Computed values

When Ga2InSb3(010) surface in Cc (InGaSb-terminated, with Sb beneath) is calculated with r2SCAN+rVV10, the Δz of surface In (positive away from the slab center) is -0.50 angstrom, the Δz of surface Ga (positive away from the slab center) is -0.55 angstrom and the Δz of surface Sb (positive away from the slab center) is 0.25 angstrom.

We ran DFT-r2SCAN on the (01-12) surface of Ba3SrTa2O9 in P-3m1 (ending in half a plane of O over Ta) and found that its Δz of surface O (positive away from the slab center) is 0.20 angstrom.

When AlInAu2Sr(100) surface in P4/nmm (AlInAu2Sr-terminated, with AlInAu2Sr beneath) is calculated with DFT-r2SCAN, the Δz of surface Sr (positive away from the slab center) is -0.08 angstrom, the Δz of surface Au (positive away from the slab center) is -0.15 angstrom, the Δz of surface In (positive away from the slab center) is 0.13 angstrom and the Δz of surface Al (positive away from the slab center) is 0.13 angstrom.

We ran DFT-r2SCAN on the (110) surface of Co2AlSi in Fm-3m (ending in Co2AlSi over Co2AlSi) and found that its Δz of surface Co (positive away from the slab center) is -0.05 angstrom, its Δz of surface Al (positive away from the slab center) is 0.15 angstrom and its Δz of surface Si (positive away from the slab center) is -0.05 angstrom.

We ran DFT-r2SCAN on CsTa3O12Se2(0001) surface in P-3m1 (terminated by a half-occupied layer of Cs, with 3 O beneath) and found that its Δz of surface Cs (positive away from the slab center) is -0.45 angstrom.

When CO2(001) surface in P42/mnm (terminated by a half-occupied layer of CO2, with CO2 beneath) is calculated with r2SCAN+rVV10, the Δz of surface C (positive away from the slab center) is 0.03 angstrom and the Δz of surface O (positive away from the slab center) is 0.04 angstrom.

We ran DFT-r2SCAN on the (201) surface of Dy2Pd2In in P4/mbm (ending in Pd over Dy) and found that its Δz of surface Pd (positive away from the slab center) is -0.19 angstrom.

We ran DFT-r2SCAN on Na3BS3(11-1) surface in C2/c (S-terminated, with Na beneath) and found that its Δz of surface S (positive away from the slab center) is 0.01 angstrom.

We ran DFT-r2SCAN on Ca5Si2N6(11-1) surface in C2/m (terminated by Ca (out of CaN), with N (out of CaN) and Si beneath) and found that its Δz of surface Ca (positive away from the slab center) is -0.16 angstrom.

We ran DFT-r2SCAN on Ba2CdB2O6(001) surface in C2/m (Ba-terminated, with 2 O beneath) and found that its Δz of surface Ba (positive away from the slab center) is -0.10 angstrom.

We ran r2SCAN+U+rVV10 on the (310) surface of CrF4 in C2/c (ending in F over F and 2 F) and found that its Δz of surface F (positive away from the slab center) is 0.35 angstrom.

We ran DFT-r2SCAN on chalcopyrite CuBSe2(102) surface (Se-terminated, with Cu2B2Se2 beneath) and found that its Δz of surface Se (positive away from the slab center) is 0.30 angstrom.

When LaSe2(100) surface in P4/nmm (LaSe2-terminated, with LaSe2 beneath) is calculated with r2SCAN+rVV10, the Δz of surface La (positive away from the slab center) is -0.24 angstrom and the Δz of surface Se (positive away from the slab center) is 0.07 angstrom.

When Cu7Ge(110) surface in Fm-3m (terminated by a half-occupied layer of Cu, with Cu3Ge beneath) is calculated with DFT-r2SCAN, the Δz of surface Cu (positive away from the slab center) is -0.24 angstrom.

When the (100) surface of Ba3Al4O9 in P-1 (ending in BaO over Ba) is calculated with DFT-r2SCAN, the Δz of surface Ba (positive away from the slab center) is -0.34 angstrom and the Δz of surface O (positive away from the slab center) is -0.08 angstrom.

We ran DFT-r2SCAN on the (0001) surface of CaZnSi in P63/mmc (ending in half a plane of Ca over ZnSi) and found that its Δz of surface Ca (positive away from the slab center) is -0.41 angstrom.